Simulation summary

At the r²SCAN level, monoclinic AuFeLa3 (C2/m, #12) shows a formation energy from the elements of -0.27 eV atom⁻¹.
At the r2SCAN+D3(BJ) level, the (11-20) surface of BiInO3 (R3c) (11.7 Å film) shows a calculated minimum direct band gap of 2.725 eV.
According to r2SCAN+rVV10, the (101) surface of TiBi2 (I4/mcm) (11.2 Å film) has an electron work function of 4.13 eV.
According to MGGAC, Al incorporated on the Zn sublattice in rhombohedral Zn3Cu4 (R-3, #148) (Al doping level: 8.33%) has a DOS within ~0.4 eV of EF of 0.255 states/eV per atom.
At the r²SCAN level, a neutral La-site vacancy in tetragonal Ni4La2GeSi3 (P-4m2, #115) (relative to the pure elements, supercell of 30 atoms) shows a formation energy of 4.69 eV.
At the DFT-LDA level, hexagonal Zn3Se2Te (P6_3mc, #186) (remark: doubtful: it includes the strain energy of another functional's geometry) shows a formation energy from the elements of -0.43 eV atom⁻¹.
According to r²SCAN, a neutral Ti-site vacancy (next to 6 N) in tetragonal Ti3CN2 (P4/nmm, #129) (48 atoms/cell) has an average outward displacement of the defect's nearest neighbors of 0.067 angstrom and a maximum host-atom displacement of 0.088 angstrom.
According to GGA-PBEsol, a slab model of the (11-20) surface of La3Ba (~11 Å thick, outermost Ba replaced by Eu) has an electron work function of 2.84 eV.
According to MACE-MPA-0 (machine-learned potential), neutral Pt on the Ru site in tetragonal PtRuHfSi2 (I-4m2, #119) (relative to the pure elements, supercell of 45 atoms) has a formation energy of 0.06 eV.
At the vdW-DF-C09 level, Ge substituting for Sb in ScHfSb (P4/nmm) (1 in 8) shows a DOS within ~0.4 eV of EF of 0.795 states/eV per atom.
According to r²SCAN, a neutral Ti vacancy in Hf3Ti2Pt3 (P63/mcm) (32-atom cell, from the pure elements) has a formation energy of 2.08 eV.
At the r2SCAN+SOC level, orthorhombic Zn4YCa (Immm, #71) shows a cell volume per atom of 20.5 Å³ per atom.
At the HSE12s level, P substituting for S (site 1 of 8) in Hf2ZrNbS8 (P3m1) (1 in 24) shows a DOS within ~0.4 eV of EF of 0.239 states/eV per atom.
According to r²SCAN, tetragonal Rh2CaGe2(100) (I4/mmm, #139) (8.2 Å slab) has an average distance from each atom to its closest neighbor of 2.549 angstrom, a slab thickness between the outermost nuclei of 6.473 angstrom and a minimum nearest-neighbour distance of 2.395 angstrom.
According to evGW0@r2SCAN, cubic CaSrSi (F-43m, #216) has a calculated minimum direct band gap of 1.161 eV.
At the r2SCAN+D3(BJ)+SOC level, hexagonal AgPdLa2Ge2(11-20) (P-6m2, #187) (8.8 Å slab) shows a DOS within ~0.2 eV of EF of 0.779 states/eV per atom.